DFT results

Compound  Case  Method  Remark  Migration volume (positive if pressure raises the barrier) [Å³]  Slope of the migration barrier with tensile biaxial strain in the (001) plane (minimum over orientations) [meV/%]  Slope of the migration barrier with tensile biaxial strain in the (001) plane (maximum over orientations) [meV/%]  Slope of the migration barrier with tensile strain under uniaxial stress along [110] (minimum over orientations) [meV/%]  Slope of the migration barrier with tensile strain under uniaxial stress along [110] (maximum over orientations) [meV/%]
c-Si  As hopping between interstitial positions, path: the lowest for long-range travel, charge -1  DD-r2SCAN  the same calculation in r2SCAN missed its lab check  1.3  -116  201  -58  112